We ran r2SCAN on HSE06 geometries on Y on Hf's site next to Zr on Hf's site in monoclinic HfO2 [P21/c] (charge +1, spin 1, about C1 symmetry) and found that its combined contribution of all hafnium atoms to the net spin magnetisation is -0.07 electrons, its combined contribution of all oxygen atoms to the net spin magnetisation is 2.08 electrons, its combined contribution of all yttrium atoms to the net spin magnetisation is -0.01 electrons and its combined contribution of all zirconium atoms to the net spin magnetisation is 0.00 electrons.

We ran PBEsol on HSE06 geometries on a Sr-on-Hf substitution neighboring a Ta-on-Hf substitution in ordered Hf<sub>0.5</sub>Zr<sub>0.5</sub>O<sub>2</sub> [Pc] (ferroelectric orthorhombic phase with alternating (001) planes of Hf and Zr, q = -2, S = 1/2, near-C1 symmetry) and found that its combined contribution of all hafnium atoms to the net spin magnetisation is 0.03 electrons, its combined contribution of all oxygen atoms to the net spin magnetisation is 0.26 electrons, its combined contribution of all strontium atoms to the net spin magnetisation is 0.00 electrons, its combined contribution of all tantalum atoms to the net spin magnetisation is 0.54 electrons and its combined contribution of all zirconium atoms to the net spin magnetisation is 0.18 electrons.